Calculated properties

| crystal | space group | system | theory | AMSET input static dielectric constant ε0 | effective polar optical phonon energy [meV] |
|---|---|---|---|---|---|
| Li5SrMgBi2Sb | R3m | temperature: 600, bands: hse06, carriers: holes, doping: 19 | phonons at Γ and the response to a field (r2SCAN+rVV10) | 20.1 | 25 |
| MgZnTe3 | Pnma | temperature: 600, bands: hse06, carriers: electrons, doping: 19 | phonons at Γ and the response to a field (r2SCAN+rVV10) | 13.4 | 25 |
| BeSnSb2 | I-42d | - | phonons at Γ and the response to a field (r2SCAN+rVV10) | 15.0 | 17 |
| K₂SnSbCl | P3m1 | temperature: 300, bands: hse06, carriers: electrons, doping: 19 | phonons at Γ and the response to a field (r2SCAN+rVV10) | 8.7 | 22 |
| marcasite-type ruthenium ditelluride | Pnnm | temperature: 300, bands: hse06, carriers: electrons, doping: 19 | phonons at Γ and the response to a field (r2SCAN) | 24.0 | 29 |
| Ca₆Sn₂NF | Fm3̄m | - | phonons at Γ and the response to a field (r2SCAN) | 28.5 | 25 |
| InGeTe₃ | P3̄1m | - | phonons at Γ and the response to a field (r2SCAN+rVV10) | 18.2 | 16 |
| BaNiO₂ | Cmcm | temperature: 600, bands: hse06, carriers: holes, doping: 19 | phonons at Γ and the response to a field (r2SCAN+U) | 32.7 | 29 |
| ordered Cs₀.₅K₀.₅InSb₄ | C2 | - | phonons at Γ and the response to a field (r2SCAN+rVV10) | 13.2 | 12 |
| palladium disulfide | P2₁/c | temperature: 600, bands: hse06, carriers: electrons, doping: 19 | phonons at Γ and the response to a field (r2SCAN+rVV10) | 12.1 | 26 |
| BePo | P63mc | temperature: 300, bands: hse06, carriers: holes, doping: 19 | phonons at Γ and the response to a field (r2SCAN) | 9.5 | 57 |
| AgAlGeTe₄ | I4̄ | temperature: 600, bands: hse06, carriers: holes, doping: 19 | phonons at Γ and the response to a field (r2SCAN+rVV10) | 12.3 | 21 |
| RaBa₂SrCe₃ThAs₈ | C2/m | temperature: 600, bands: hse06, carriers: holes, doping: 19 | phonons at Γ and the response to a field (r2SCAN+rVV10) | 29.0 | 23 |
| Zn₂Sn₃Te₅ | R3m | temperature: 600, bands: hse06, carriers: electrons, doping: 19 | phonons at Γ and the response to a field (r2SCAN+rVV10) | 40.4 | 14 |
| Sc₃Au₃Sb₄ | I4̄3d | temperature: 600, bands: hse06, carriers: holes, doping: 19 | phonons at Γ and the response to a field (r2SCAN+rVV10) | 38.7 | 18 |
| ZrIBr | R3m | temperature: 900, bands: hse06, carriers: holes, doping: 19 | phonons at Γ and the response to a field (r2SCAN) | 10.2 | 25 |
| Cu₂ZnSiSe₃S | Cm | - | phonons at Γ and the response to a field (r2SCAN) | 10.3 | 30 |
| KInSb₄ | Fdd2 | temperature: 300, bands: hse06, carriers: electrons, doping: 19 | phonons at Γ and the response to a field (r2SCAN) | 22.0 | 7 |
| ordered In₀.₅Ga₀.₅Te | Pm | - | phonons at Γ and the response to a field (r2SCAN+rVV10) | 10.6 | 22 |
| lead telluride | P6₃/mmc | temperature: 300, bands: hse06, carriers: holes, doping: 19 | phonons at Γ and the response to a field (r2SCAN+rVV10) | 189.0 | 15 |
| Sr₃SnI₂ | C2/c | - | phonons at Γ and the response to a field (r2SCAN+rVV10) | 14.7 | 16 |
| CuAu3Ga2Al2Te8 | P2 | - | phonons at Γ and the response to a field (r2SCAN+rVV10) | 11.4 | 18 |
| copper antimony ditelluride | Pnma | temperature: 600, bands: hse06, carriers: holes, doping: 19 | phonons at Γ and the response to a field (r2SCAN+rVV10) | 37.6 | 12 |
| RhAsSe | P2₁3 | temperature: 600, bands: hse06, carriers: electrons, doping: 19 | phonons at Γ and the response to a field (r2SCAN) | 22.5 | 31 |